DFT results

* Li₄SrAs₂ (R-3m), in the unit cell of Li₄SrP₂: r2SCANh theoretical lowest direct band-gap energy E_dir 2.505 eV
* MgZn₅O₆ (P3m1): r2SCAN0 theoretical lowest direct band-gap energy E_dir 3.789 eV